Simulation summary

formula	symmetry	method	result
Na2PtC2	P-3m1	DFT-r2SCAN	in-plane (ab) electron effective mass 0.36 m₀; conduction-band effective mass along c 0.081 m₀
NdUBr6	Amm2	r2SCAN+rVV10	effective electron mass in the b direction 0.45 m₀; conduction-band effective mass along c 1.1 m₀; electron effective mass me* along the a direction 1.4 m₀
Hf2NiPdSn2	Pm	DFT-r2SCAN	electron effective mass at 23° from the normal to the bc plane 0.42 m₀; effective electron mass in the b direction 0.77 m₀; effective mass of electrons at an angle of 2° to [10−1] 0.79 m₀
AgC4NH3I	P-1	r2SCAN+rVV10	electron effective mass at 8° from the normal to the bc plane 2.5 m₀; effective mass of electrons at an angle of 17° to [011] 4.2 m₀; effective mass of electrons at an angle of 7° to [01−1] 35 m₀
Na2HgCdBr6	R3	r2SCAN+rVV10	in-plane (ab) electron effective mass 0.42 m₀; conduction-band effective mass along c 0.35 m₀
Cu2MgI4	P-42m	r2SCAN+rVV10	in-plane (ab) electron effective mass 0.25 m₀; conduction-band effective mass along c 0.26 m₀
La7GdO12	I212121	DFT-r2SCAN	effective electron mass in the b direction 0.72 m₀; electron effective mass me* along the a direction 0.74 m₀; conduction-band effective mass along c 0.74 m₀
Na2Pb2(CO3)3	Amm2	DFT-r2SCAN	electron effective mass me* along the a direction 0.47 m₀; effective electron mass in the b direction 0.81 m₀; conduction-band effective mass along c 0.90 m₀
CsCdRuCl6	C2	r2SCAN+rVV10	effective mass of electrons at an angle of 2° to the crystallographic c axis 7.1 m₀; effective electron mass in the b direction 19 m₀
Ba2ZnSbN	P21/m	r2SCAN+rVV10	effective mass of electrons at an angle of 14° to [101] 0.51 m₀; effective electron mass in the b direction 0.71 m₀; effective electron mass m*e (∥ [10−1]) 2.7 m₀
C6H11N3O3	P21	r2SCAN+rVV10	effective electron mass in the b direction 2.4 m₀; effective electron mass at 12° to the ab-plane normal 3.0 m₀; electron effective mass along a direction 12° from [100] 4.9 m₀
CsScCl2F2	P4/mmm	r2SCAN+rVV10	in-plane (ab) electron effective mass 1.9 m₀; conduction-band effective mass along c 37 m₀
ScNpCl6	C2/m	r2SCAN+rVV10	effective mass of electrons at an angle of 4° to [101] 1.1 m₀; effective electron mass in the b direction 2.4 m₀; effective mass of electrons at an angle of 3° to [10−1] 5.1 m₀
K2TeCl4	I4/mmm	r2SCAN+rVV10	in-plane (ab) electron effective mass 0.57 m₀; conduction-band effective mass along c 5.3 m₀
MgSb	Pbca	r2SCAN+rVV10	electron effective mass me* along the a direction 0.27 m₀; effective electron mass in the b direction 0.36 m₀; conduction-band effective mass along c 0.41 m₀
FrInH4	I41/amd	DFT-r2SCAN	in-plane (ab) electron effective mass 0.49 m₀; conduction-band effective mass along c 1.1 m₀
Sr2BiCoO6	I4/m	r2SCAN+U	in-plane (ab) electron effective mass 0.64 m₀; conduction-band effective mass along c 0.39 m₀
GaSBr	Pca21	r2SCAN+rVV10	conduction-band effective mass along c 0.34 m₀; electron effective mass me* along the a direction 0.54 m₀; effective electron mass in the b direction 0.55 m₀
Mn2P5O16	P2/c	r2SCAN+U	effective mass of electrons at an angle of 7° to [101] 4.3 m₀; effective electron mass in the b direction 20 m₀; electron effective mass along a direction 22° from [100] 32 m₀
C10H8CdN2O2S2	P21/c	r2SCAN+rVV10	effective mass of electrons at an angle of 32° to [101] 3.2 m₀; effective mass of electrons at an angle of 13° to [10−1] 5.2 m₀; effective electron mass in the b direction 12 m₀
WMo2O8	C2/m	r2SCAN+U+rVV10	effective electron mass in the b direction 1.5 m₀; effective electron mass at 42° to the ab-plane normal 2.6 m₀; electron effective mass along a direction 42° from [100] 9.9 m₀
ZnIn2Te2Se2	C2	r2SCAN+rVV10	electron effective mass along a direction 7° from [100] 0.13 m₀; effective electron mass at 7° to the ab-plane normal 0.17 m₀; effective electron mass in the b direction 0.18 m₀
C2H8N10	P21/c	r2SCAN+rVV10	effective electron mass in the b direction 3.5 m₀; electron effective mass along a direction 3° from [100] 3.7 m₀; effective electron mass at 3° to the ab-plane normal 16 m₀
GeSeS	Pmm2	r2SCAN+rVV10	electron effective mass me* along the a direction 0.20 m₀; conduction-band effective mass along c 0.33 m₀; effective electron mass in the b direction 0.43 m₀
Rb2NbI2Cl4	Fmmm	r2SCAN+rVV10	conduction-band effective mass along c 0.83 m₀; electron effective mass me* along the a direction 1.2 m₀
PbHgMn2Cl8	P2/m	r2SCAN+U+rVV10	effective mass of electrons at an angle of 11° to [10−1] 0.75 m₀; effective mass of electrons at an angle of 8° to [101] 1.2 m₀; effective electron mass in the b direction 1.9 m₀
HgCl2·H2O	Cmc21	r2SCAN+rVV10	conduction-band effective mass along c 0.43 m₀; electron effective mass me* along the a direction 0.46 m₀; effective electron mass in the b direction 0.62 m₀
CaBiGa2O6	R3	DFT-r2SCAN	in-plane (ab) electron effective mass 0.63 m₀; conduction-band effective mass along c 1.0 m₀
RbSbCl2F2	P2/c	r2SCAN+rVV10	conduction-band effective mass along c 0.66 m₀; effective electron mass in the b direction 1.5 m₀; effective mass of electrons normal to the (100) plane 3.0 m₀
Rb3Mn2Cl4F3	Imm2	r2SCAN+U	conduction-band effective mass along c 0.39 m₀; effective electron mass in the b direction 0.48 m₀; electron effective mass me* along the a direction 0.53 m₀
Fe2InBr6Cl2	P1	r2SCAN+U+rVV10	electron effective mass me* along the a direction 3.3 m₀
BaSrLaWO6	P-1	r2SCAN+U	electron effective mass at 22° from the b axis 0.72 m₀; electron effective mass at 22° from the normal to the bc plane 0.90 m₀; effective electron mass at 2° to the ab-plane normal 37 m₀